Calculations on Nb2RuNi (space group P4/mmm) with PET-OMat-S (machine-learned potential) yield an elastic stiffness coefficient c44 of 92.82 GPa, a Poisson's ratio ν_H in the Hill approximation of 0.374, a longitudinal sound speed in the polycrystalline material of 5.434 km/s, a S-wave velocity of the polycrystalline material of 2.435 km/s and a Debye characteristic temperature from elastic data of 329.9 K.
Calculations on Cs2TlInO4 (space group P2/m) with r²SCAN yield a ΔH_f of -1.34 eV/atom.
Calculations on MnGa₂Al₆ (space group P6̄2m) with r²SCAN yield a length of lattice vector a of 7.114 Å, a unit cell dimension c of 3.159 Å, a ρ of 4.272 g/cm³ and a mean nearest-neighbour distance of 2.529 Å.
With optB88-vdW, we obtain for AgGeSb (space group P2₁3) a calculated bandgap energy of 0.00 eV.